First-principles data

According to r2SCAN, Pca2₁ HfO2 with 6.25% Y on cation sites, compensated by vacancies on 1.56% of O sites (Hf30Y2O63 SQS supercell, one configuration, matched to the polar phase's (001) plane at 0% biaxial strain, own lowest-energy orientation) (remark: not checked against measurements) has a shortest pseudocubic lattice parameter of 5.046 angstrom, a bpc (apc ≤ bpc ≤ cpc) of 5.089 angstrom and a largest of the three pseudocubic cell lengths of 5.261 angstrom.
According to PBEsol, Y/Ge co-doped ZrO2 (12.5/6.25 cat.%, antipolar o-phase, Pbca) with 3.12% of its O sites vacant for charge balance (unstressed, disorder represented by a single Zr26Y4Ge2O62 quasirandom cell) (remark: not checked against measurements) has a shortest pseudocubic lattice parameter of 5.077 angstrom, a bpc (apc ≤ bpc ≤ cpc) of 5.104 angstrom and a largest of the three pseudocubic cell lengths of 5.238 angstrom.
At the r2SCAN+rVV10 level, antipolar ZrO2 (orthorhombic, Pbca, No. 61) with site occupancies of 6.25% V (cation) and 3.12% N (anion) (unstressed, disorder represented by a single Zr30V2O62N2 quasirandom cell) (remark: not checked against measurements) shows a shortest pseudocubic lattice parameter of 5.014 angstrom, a bpc (apc ≤ bpc ≤ cpc) of 5.072 angstrom and a largest of the three pseudocubic cell lengths of 5.242 angstrom.
At the PBEsol level, orthorhombic antipolar Hf0.5Zr0.5O2 (space group No. 61, Pbca) containing barium on 6.25% of its cation sites and charge-balancing oxygen vacancies on 3.12% of its O sites (Hf15Zr15Ba2O62 SQS supercell, one configuration, matched to the polar phase's (111) plane at 0% biaxial strain, own lowest-energy orientation) (remark: not checked against measurements) shows a shortest pseudocubic lattice parameter of 5.010 angstrom, a bpc (apc ≤ bpc ≤ cpc) of 5.126 angstrom and a largest of the three pseudocubic cell lengths of 5.286 angstrom.
At the r2SCAN+rVV10 level, polar orthorhombic (Pca21) ZrO2 with Lu on 6.25% of the cation sites and compensating vacancies on 1.56% of the O sites (clamped to the polar phase's (001) plane at +2% biaxial strain, in its own lowest orientation, one quasi-random Zr30Lu2O63 cell) (remark: not checked against measurements) shows a shortest pseudocubic lattice parameter of 5.012 angstrom, a bpc (apc ≤ bpc ≤ cpc) of 5.172 angstrom and a largest of the three pseudocubic cell lengths of 5.380 angstrom.
According to PBEsol, polar orthorhombic Hf0.5Zr0.5O2 (Pca2₁) with N on 3.12% of anion sites, charge-compensated by vacancies on 1.56% of O sites (Hf16Zr16O61N2 SQS supercell, one configuration, matched to the polar phase's (111) plane at -2% biaxial strain, own lowest-energy orientation) (remark: not checked against measurements) has a shortest pseudocubic lattice parameter of 5.013 angstrom, a bpc (apc ≤ bpc ≤ cpc) of 5.038 angstrom and a largest of the three pseudocubic cell lengths of 5.200 angstrom.
At the r2SCAN+rVV10 level, magnesium and molybdenum co-doped HfO2, monoclinic P21/c polymorph, 3.12% and 3.12% of cation sites respectively (unstressed, disorder represented by a single Hf30MgMoO64 quasirandom cell) (remark: not checked against measurements) shows a shortest pseudocubic lattice parameter of 5.082 angstrom, a bpc (apc ≤ bpc ≤ cpc) of 5.172 angstrom and a largest of the three pseudocubic cell lengths of 5.253 angstrom.
At the PBEsol level, Pbcn-phase HfO2 with Gd substituting 6.25% of the cations, compensated by O vacancies at 1.56% of O sites (Hf30Gd2O63 SQS supercell, one configuration, matched to the polar phase's (001) plane at -2% biaxial strain, own lowest-energy orientation) (remark: not checked against measurements) shows a shortest pseudocubic lattice parameter of 4.935 angstrom, a bpc (apc ≤ bpc ≤ cpc) of 5.142 angstrom and a largest of the three pseudocubic cell lengths of 5.687 angstrom.
According to LDA, HfO2:Eu (18.8 cat%) in the monoclinic P21/c phase with compensating V_O on 4.69% of sites (unstressed, disorder represented by a single Hf26Eu6O61 quasirandom cell) (remark: not checked against measurements) has a shortest pseudocubic lattice parameter of 5.145 angstrom, a bpc (apc ≤ bpc ≤ cpc) of 5.169 angstrom and a largest of the three pseudocubic cell lengths of 5.273 angstrom.
At the r2SCAN+rVV10 level, Pca2₁ Hf0.5Zr0.5O2 with 6.25% Er on cation sites, compensated by vacancies on 1.56% of O sites (Hf15Zr15Er2O63 SQS supercell, one configuration, matched to the polar phase's (001) plane at 0% biaxial strain, own lowest-energy orientation) (remark: not checked against measurements) shows a shortest pseudocubic lattice parameter of 5.054 angstrom, a bpc (apc ≤ bpc ≤ cpc) of 5.090 angstrom and a largest of the three pseudocubic cell lengths of 5.261 angstrom.
According to r2SCAN+rVV10, antipolar orthorhombic (Pbca) ZrO2 with Ca on 6.25% of the cation sites and compensating vacancies on 3.12% of the O sites (clamped to the polar phase's (001) plane at +2% biaxial strain, in its own lowest orientation, one quasi-random Zr30Ca2O62 cell) (remark: not checked against measurements) has a shortest pseudocubic lattice parameter of 4.984 angstrom, a bpc (apc ≤ bpc ≤ cpc) of 5.193 angstrom and a largest of the three pseudocubic cell lengths of 5.325 angstrom.
At the LDA level, Pca2₁ HfO2 with 6.25% In on cation sites, compensated by vacancies on 1.56% of O sites (Hf30In2O63 SQS supercell, one configuration, matched to the polar phase's (111) plane at 0% biaxial strain, own lowest-energy orientation) (remark: not checked against measurements) shows a shortest pseudocubic lattice parameter of 4.987 angstrom, a bpc (apc ≤ bpc ≤ cpc) of 5.013 angstrom and a largest of the three pseudocubic cell lengths of 5.191 angstrom.
At the r2SCAN+rVV10 level, Hf0.75Zr0.25O2:Y (12.5 cat%) in the monoclinic P21/c phase with compensating V_O on 3.12% of sites (unstressed, disorder represented by a single Hf21Zr7Y4O62 quasirandom cell) shows a shortest pseudocubic lattice parameter of 5.151 angstrom, a bpc (apc ≤ bpc ≤ cpc) of 5.206 angstrom and a largest of the three pseudocubic cell lengths of 5.305 angstrom.
According to PBEsol, antipolar orthorhombic (Pbca) HfO2 with N on 3.12% of the anion sites and H on 3.12% of the anion sites (stress-free, Hf32O60N2H2 cell) (remark: not checked against measurements) has a shortest pseudocubic lattice parameter of 4.993 angstrom, a bpc (apc ≤ bpc ≤ cpc) of 5.061 angstrom and a largest of the three pseudocubic cell lengths of 5.213 angstrom.
According to LDA, orthorhombic antipolar Hf0.5Zr0.5O2 (space group No. 61, Pbca) containing scandium on 12.5% of its cation sites and charge-balancing oxygen vacancies on 3.12% of its O sites (Hf14Zr14Sc4O62 SQS supercell, one configuration, matched to the polar phase's (001) plane at +2% biaxial strain, own lowest-energy orientation) (remark: not checked against measurements) has a shortest pseudocubic lattice parameter of 4.913 angstrom, a bpc (apc ≤ bpc ≤ cpc) of 5.106 angstrom and a largest of the three pseudocubic cell lengths of 5.245 angstrom.
At the r2SCAN+rVV10 level, orthorhombic antipolar Hf0.5Zr0.5O2 (space group No. 61, Pbca) containing terbium on 6.25% of its cation sites and charge-balancing oxygen vacancies on 1.56% of its O sites (unstressed, disorder represented by a single Hf15Zr15Tb2O63 quasirandom cell) (remark: not checked against measurements) shows a shortest pseudocubic lattice parameter of 5.030 angstrom, a bpc (apc ≤ bpc ≤ cpc) of 5.096 angstrom and a largest of the three pseudocubic cell lengths of 5.256 angstrom.
According to PBEsol, Pca2₁ HfO2 with 12.5% Y on cation sites, compensated by vacancies on 3.12% of O sites (Hf28Y4O62 SQS supercell, one configuration, matched to the polar phase's (111) plane at 0% biaxial strain, own lowest-energy orientation) (remark: not checked against measurements) has a shortest pseudocubic lattice parameter of 5.064 angstrom, a bpc (apc ≤ bpc ≤ cpc) of 5.111 angstrom and a largest of the three pseudocubic cell lengths of 5.231 angstrom.
At the r2SCAN level, Ce-alloyed polar Pca2₁ Hf0.5Zr0.5O2 with Ce on 6.25% of cation sites (Hf15Zr15Ce2O64 SQS supercell, one configuration, matched to the polar phase's (001) plane at +3% biaxial strain, own lowest-energy orientation) (remark: not checked against measurements) shows a shortest pseudocubic lattice parameter of 4.998 angstrom, a bpc (apc ≤ bpc ≤ cpc) of 5.231 angstrom and a largest of the three pseudocubic cell lengths of 5.445 angstrom.
According to PBEsol, Pca2₁ ZrO2 with 6.25% Sr on cation sites, compensated by vacancies on 3.12% of O sites (Zr30Sr2O62 SQS supercell, one configuration, matched to the polar phase's (001) plane at -2% biaxial strain, own lowest-energy orientation) (remark: not checked against measurements) has a shortest pseudocubic lattice parameter of 4.955 angstrom, a bpc (apc ≤ bpc ≤ cpc) of 5.173 angstrom and a largest of the three pseudocubic cell lengths of 5.306 angstrom.
At the PBEsol level, tetragonal (P42/nmc) Hf0.25Zr0.75O2 with Gd on 6.25% of the cation sites and compensating vacancies on 1.56% of the O sites (stress-free, one quasi-random Zr23Hf7Gd2O63 cell) (remark: not checked against measurements) shows a shortest pseudocubic lattice parameter of 5.089 angstrom, a bpc (apc ≤ bpc ≤ cpc) of 5.098 angstrom and a largest of the three pseudocubic cell lengths of 5.163 angstrom.
According to r2SCAN+rVV10, orthorhombic antipolar HfO2 (space group No. 61, Pbca) containing erbium on 6.25% of its cation sites and charge-balancing oxygen vacancies on 1.56% of its O sites (Hf30Er2O63 SQS supercell, one configuration, matched to the polar phase's (001) plane at +2% biaxial strain, own lowest-energy orientation) (remark: not checked against measurements) has a shortest pseudocubic lattice parameter of 4.946 angstrom, a bpc (apc ≤ bpc ≤ cpc) of 5.132 angstrom and a largest of the three pseudocubic cell lengths of 5.349 angstrom.
According to r2SCAN, HfO2 (orthorhombic, Pbcn, non-polar) with 1.56% of the O sites left vacant without charge compensation (epitaxially constrained to the polar phase's 0% biaxially strained (001) plane, in its own most stable orientation, Hf32O63 cell) (remark: not checked against measurements) has a shortest pseudocubic lattice parameter of 5.029 angstrom, a bpc (apc ≤ bpc ≤ cpc) of 5.244 angstrom and a largest of the three pseudocubic cell lengths of 5.628 angstrom.
According to LDA, antipolar orthorhombic (Pbca) ZrO2 co-doped with 3.12 cat.% Sr and 3.12 cat.% Mo (unstressed, disorder represented by a single Zr30SrMoO64 quasirandom cell) (remark: not checked against measurements) has a shortest pseudocubic lattice parameter of 4.997 angstrom, a bpc (apc ≤ bpc ≤ cpc) of 5.042 angstrom and a largest of the three pseudocubic cell lengths of 5.216 angstrom.
At the r2SCAN level, antipolar orthorhombic (Pbca) Hf0.5Zr0.5O2 with Al on 6.25% of the cation sites and Ta on 6.25% of the cation sites (clamped to the polar phase's (001) plane at -2% biaxial strain, in its own lowest orientation, one quasi-random Hf14Zr14Al2Ta2O64 cell) (remark: not checked against measurements) shows a shortest pseudocubic lattice parameter of 4.910 angstrom, a bpc (apc ≤ bpc ≤ cpc) of 5.168 angstrom and a largest of the three pseudocubic cell lengths of 5.217 angstrom.
According to r2SCAN, polar orthorhombic (Pca21) Hf0.5Zr0.5O2 with Sr on 3.12% of the cation sites and compensating vacancies on 1.56% of the O sites (clamped to the polar phase's (001) plane at +1% biaxial strain, in its own lowest orientation, one quasi-random Zr16Hf15SrO63 cell) (remark: not checked against measurements) has a shortest pseudocubic lattice parameter of 5.038 angstrom, a bpc (apc ≤ bpc ≤ cpc) of 5.108 angstrom and a largest of the three pseudocubic cell lengths of 5.331 angstrom.
At the LDA level, nitrogen- and hydrogen-codoped monoclinic HfO2, space group P21/c, with N on 1.56% and H on 1.56% of anion sites (variable-cell relaxation to zero stress, Hf32O62NH supercell) (remark: not checked against measurements) shows a shortest pseudocubic lattice parameter of 5.054 angstrom, a bpc (apc ≤ bpc ≤ cpc) of 5.135 angstrom and a largest of the three pseudocubic cell lengths of 5.222 angstrom.
According to PBEsol, tin-doped o-HfO2 (Pbcn), dopant content 6.25% of cation sites (Hf30Sn2O64 SQS supercell, one configuration, matched to the polar phase's (001) plane at -2% biaxial strain, own lowest-energy orientation) (remark: not checked against measurements) has a shortest pseudocubic lattice parameter of 4.917 angstrom, a bpc (apc ≤ bpc ≤ cpc) of 5.129 angstrom and a largest of the three pseudocubic cell lengths of 5.726 angstrom.
At the HSE06 level, t-phase HfO2 (space group P42/nmc) with 6.25 cation% La and 6.25 cation% V (unstressed, disorder represented by a single Hf28La2V2O64 quasirandom cell) (remark: not checked against measurements; the tetragonal cell is distorted, and is tetragonal only on average) shows a shortest pseudocubic lattice parameter of 5.095 angstrom, a bpc (apc ≤ bpc ≤ cpc) of 5.118 angstrom and a largest of the three pseudocubic cell lengths of 5.235 angstrom.
At the r2SCAN+rVV10 level, t-phase Hf0.5Zr0.5O2 (space group P42/nmc) with 9.38 cation% La and 9.38 cation% P (unstressed, disorder represented by a single Hf13Zr13La3P3O64 quasirandom cell) (remark: not checked against measurements; the tetragonal cell is distorted, and is tetragonal only on average) shows a shortest pseudocubic lattice parameter of 5.138 angstrom, a bpc (apc ≤ bpc ≤ cpc) of 5.153 angstrom and a largest of the three pseudocubic cell lengths of 5.205 angstrom.
At the PBEsol level, antipolar orthorhombic (Pbca) Hf0.5Zr0.5O2 with Al on 12.5% of the cation sites and compensating vacancies on 3.12% of the O sites (clamped to the polar phase's (111) plane at +2% biaxial strain, in its own lowest orientation, one quasi-random Hf14Zr14Al4O62 cell) (remark: not checked against measurements) shows a shortest pseudocubic lattice parameter of 5.008 angstrom, a bpc (apc ≤ bpc ≤ cpc) of 5.090 angstrom and a largest of the three pseudocubic cell lengths of 5.220 angstrom.
At the r2SCAN+rVV10 level, antipolar orthorhombic (Pbca) HfO2 co-doped with 6.25 cat.% Ca and 12.5 cat.% Nb (unstressed, disorder represented by a single Hf26Nb4Ca2O64 quasirandom cell) (remark: not checked against measurements) shows a shortest pseudocubic lattice parameter of 4.989 angstrom, a bpc (apc ≤ bpc ≤ cpc) of 5.055 angstrom and a largest of the three pseudocubic cell lengths of 5.222 angstrom.
According to r2SCAN, non-polar orthorhombic (Pbcn) Hf0.75Zr0.25O2 with Ge on 3.12% of the cation sites (stress-free, one quasi-random Hf23Zr8GeO64 cell) (remark: not checked against measurements) has a shortest pseudocubic lattice parameter of 4.913 angstrom, a bpc (apc ≤ bpc ≤ cpc) of 5.208 angstrom and a largest of the three pseudocubic cell lengths of 5.716 angstrom.